According to B3LYP-D4/C-PCM, the intermediate in the aqueous cleavage of the Si-Si bond of SiH2-SiH2 in the ring SiH2(SiH2)3 (a cluster model of amorphous silicon) by water (3 further explicit waters, in pure water, direct path with no adduct; at this point: with the bond broken and a new group on the center) has a length of the Si–Si bond to the leaving group of 4.183 angstrom, a Si–O bond distance (new bond) of 1.685 angstrom and an angle subtended at the central atom by the added group and the leaving group of 49 deg.
According to HISS, O at an interstitial site in low-density amorphous InGaZnO₄, ρ = 4.75 g cm⁻³ (at a site where it rests at charge 0 as a peroxide ion, with O bonded to Ga at 1.94 Å, Zn at 2.21 Å, and O bonded to Ga at 2.05 Å, In at 2.21 Å) (remark: a learned potential made the glass; not checked against measurements, and a related check on crystals missed; a single hole may be bound too weakly; one site in one model; includes a lasting rearrangement of the glass) has a (1−/0) level's depth below the conduction band minimum of 1.68 eV, a (2−/1−) level's depth below the conduction band minimum of 1.66 eV, a (1−/0) level relative to the valence band maximum of 1.91 eV and a (2−/1−) level relative to the valence band maximum of 1.93 eV.
At the r2SCAN+rVV10 level, the band of the Al-O stretch of OH bonded to Al (mixed with the motion of the slab's own bonds; 7 modes per cell) on hydroxylated α-Al2O3(0001), with 5.1 terminal OH and 5.1 bridging OH per nm² (1.4 nm² cell) (remark: such values missed their lab check in r2SCAN+rVV10) shows an intensity-weighted band center in the harmonic approximation of 877 1/cm and a harmonic wavenumber after deuteration (H → D) of 891 1/cm.
According to r2SCAN+rVV10, a shorted capacitor of wurtzite Al0.67Sc0.33N (0001) between Pt(111) electrodes (16 cation planes thick, ordered alloy with zigzag chains of the rarer cation, fcc Pt strained to fit the film, abrupt single-domain model) (remark: not checked against measurements) has a Pz(mid-film structure) − Pz(layered hexagonal) at zero field of 107.3 μC cm⁻², an electric displacement at the centre of the film of 107.7 μC cm⁻², a through-thickness strain in the middle of the film relative to bulk strained to the same in-plane lattice of 0.1 % and a mean bulk cation–anion polar displacement along the out-of-plane direction of 0.50 angstrom.
At the ωB97M-V/C-PCM//B3LYP-D4 level, the aqueous cleavage of the B-O bond of [BF2(OH)-OH]⁻ by HF (3 further explicit waters, etchant at 1 mol/L, dissociative path) (remark: this method missed its lab check; no saddle was found, so a constrained structure stands in for it) shows a Gibbs energy of the first transition state relative to the separated reactants (B-O breaks, 25 °C) of 46.9 kJ/mol and a relative free energy of TS2 at 25 °C (B-F bond formation, separated reactants taken as zero) of 60.0 kJ/mol.
According to r2SCAN+rVV10, trisilylamine adsorbed on bare Si0.5Ge0.5(100), with buckled dimers (p(2×2)) (coverage 0.82 per nm², reacted: split into SiH3 (on Ge) and Si2NH6 (on Si), 1 Si-N bond opened) (remark: this method missed its lab check; one random arrangement of the alloy; other products may be lower) has an adsorption energy with surface reaction, referenced to the gas-phase molecule (exothermic negative) of -2.08 eV.
At the LAK on r2SCAN geometries level, an In atom (bonded to 6 O; 2.87 Å from the defect) at interstitial H (charge +1; as a hydroxyl; nearest metals In at 2.7 Å, Ga at 2.7 Å, In at 2.7 Å, In at 2.8 Å and In at 2.9 Å) in amorphous indium gallium zinc oxide with an atomic ratio of In:Ga:Zn = 4:1:1 (remark: such values missed their lab check, which had only other elements; a learned potential made the glass) shows a ¹¹⁵In C_Q of 165 MHz.
According to rev-vdW-DF2//r2SCAN+rVV10, the reaction PH3(g) → PH2* + H* (dissociative adsorption; PH2 goes to the Si rest atom and H to the Si adatom) at an adatom and the nearest rest atom (bare Si and bare Si) on clean Si(111) 2×2 surface with Si adatoms (lateral cell area of 1.54 nm²) (remark: not checked against measurements) has an E_rxn (product vs. separated reactants) of -1.81 eV.
According to PBEsol on HSE06 geometries, P on N's site in wurtzite AlN (space group P63mc) (charge +1, spin 1/2, about C3v symmetry, nucleus: Al with 4 N at 1.86 to 1.92 Å, 4.79 Å from the atom with the most spin, mean of 3 alike) has a N↑ − N↓ in the atom's Voronoi cell of 0.006 electrons.
At the r2SCAN+rVV10 level, Al in place of Hf at the 180° domain wall on (010) in polar orthorhombic (Pca21) Hf0.5Zr0.5O2 (with the tetragonal pattern reversed and the polar layers in register, which is locally Pbca, cations ordered in planes that alternate along c, at +1% biaxial strain across the polar axis, charge -1, defect at (0, 0, 0) of the non-polar parent's cell, one defect per 53 Å² of wall) shows a shortest aluminum bond at the most stable domain-wall position of 1.89 angstrom, a net Bader charge of Al at its preferred position at the wall of 2.59 e, a minimum Al bond length in the lower-energy domain of 1.89 angstrom and an AIM charge of Al (Bader partitioning) in the domain of lowest energy of 2.59 e.
According to HSE06, interstitial H near the interface of pseudomorphic Si0.5Ge0.5 on Si(001) (4.2 Å into the Si0.5Ge0.5 from interface 1, bonded to 2 Si at charge +1, bonded to 1 Si at charge -1) (remark: one site in one model) has a spin-only total magnetic moment of the supercell, charge state +1 of 0.00 μB, a d(H–Si), shortest bond of the H atom, q = +1 of 1.595 angstrom and an IAO charge of the H atom, charge state +1 of -0.14 e.
According to r2SCAN ΔSCF on r2SCAN+rVV10 geometries, a Cl atom (bonded to Al, and to Mo of the surface) of intact adsorbed AlCl3 on clean Mo(110) surface (surface coverage 0.89 nm⁻²) (remark: its lab check passed, but had no case like this; at best metastable, as a reacted form is lower) has a Cl 2p3/2 core-level binding energy relative to EF (calibrated against one experimental peak) of 198.93 eV.
According to ωB97M-V//PBE0-D3(BJ), the gas-phase reaction InMe2(hfac) → InMe2 + hfac (hfac: hexafluoroacetylacetonato) (remark: not checked against measurements) has a reaction enthalpy for bond cleavage at 298 K of 431.2 kJ/mol, a ΔG_rxn at 298 K and 1 bar of 371 kJ/mol, a ΔG_rxn at 500 K and 1 bar of 327 kJ/mol and a ΔG_rxn at 700 K and 1 bar of 284 kJ/mol.
According to ωB97X-D3(BJ), gaseous SeMe⁻ (singlet, anion of: methylselenium) has a Hirshfeld charge on Se of -0.76 e and a Hirshfeld partial charge on the methyl (Me) ligand of -0.24 e.
At the transition-state theory on r2SCAN+rVV10 level, the reaction [C6H5S]* + Ru(EtCp)2 → EtCp* + [C6H5S]Ru(EtCp) (Ru(EtCp)2 = bis(ethylcyclopentadienyl)ruthenium) at a full inhibitor layer of benzenethiol (bound by PhSH → C6H5S* + ½ H2; 2.8 per nm²) on clean TiN(100) (at a gas pressure of 10 Pa, in a 1.78 nm² simulation cell) (remark: not checked against measurements; from a constrained structure, not a true saddle; the constraint may raise the top; the products lie above the transition state; with estimated vibrations) shows a log10 of the site-normalised net rate (s⁻¹) at 150 °C, parallel reactions not considered of -28.5, a log10 of the site-normalised net rate (s⁻¹) at 250 °C, parallel reactions not considered of -22.4 and a log10 of the site-normalised net rate (s⁻¹) at 350 °C, parallel reactions not considered of -18.4.
According to rev-vdW-DF2//r2SCAN+rVV10, BCl3 adsorbed on fluorinated wurtzite ZnO(10-10), with 11.9 F per nm² (coverage 0.75 per nm², intact) (remark: not checked against measurements; the surface is metastable, as it has a lower form; at best metastable, as a reacted form is lower in r2SCAN+rVV10; a bond of the surface opens) has an energy of adsorption, negative when adsorption is favorable of -0.81 eV.